Simulation summary

At the r2SCAN meta-GGA level, polar orthorhombic HfO2 (space group 29) with cation-site Ba at 6.25% and compensating O vacancies on 3.12% of the O sublattice (ε_biax = +2%, (111) film, one Hf30Ba2O62 SQS, monodomain, axes: 1 long, 3 along P (P = 0 in fluorite)) (remark: not checked against measurements; the polar phase is strongly distorted) shows a piezoelectric coefficient e31 of -3.09 C/m2, a piezoelectric coefficient e32 of -3.90 C/m2, a piezoelectric coefficient e15 of -0.42 C/m2 and a piezoelectric coefficient e24 of 0.31 C/m2.
At the DFT-LDA level, polar orthorhombic Hf0.5Zr0.5O2 (space group 29) with cation-site Tm at 12.5% and compensating O vacancies on 3.12% of the O sublattice (fully relaxed (zero stress), one Hf14Zr14Tm4O62 SQS realization, single ferroelectric domain, Voigt axes 1 ∥ long lattice vector and 3 ∥ P counted from fluorite) (remark: not checked against measurements) shows a piezoelectric coefficient e31 of 0.67 C/m2, a piezoelectric coefficient e32 of -1.04 C/m2, a piezoelectric coefficient e15 of 0.31 C/m2 and a piezoelectric coefficient e24 of 0.95 C/m2.